First-principles data

crystal, space group, system, theory, result
cobalt dioxide, "R-3m, rhombohedral", "2D sheet, 2-layer", r²SCAN, electronic density of states near the Fermi level (within about 0.2 eV) 0.640 states/eV per atom; spin polarization near the Fermi level -99.41 %; largest local magnetic moment (spin contribution) 0.703 Bohr magnetons
TiZr2TaSe8, "C2/m, monoclinic", "bromine substitutional on selenium (Br_Se) (site 1 of 4), on 1 of 16 sublattice sites", HSE12, electronic density of states near the Fermi level (within about 0.4 eV) 0.135 states/eV per atom
MoPt8, "I4/mmm, tetragonal", -, PET-OMat-S (machine-learned potential), G_VRH 78.81 GPa; VRH-averaged elastic modulus E 213.7 GPa; elastic stiffness coefficient c11 353.4 GPa; elastic stiffness coefficient c12 170.3 GPa; elastic stiffness coefficient c13 213.4 GPa; elastic stiffness coefficient c33 323.0 GPa
Cr3Si-type Mo3Al, -, "ruthenium substitutional on molybdenum (Ru_Mo), on 1 of 24 sublattice sites", PET-OMAD-S (machine-learned potential), substitution energy E_sub 0.14 eV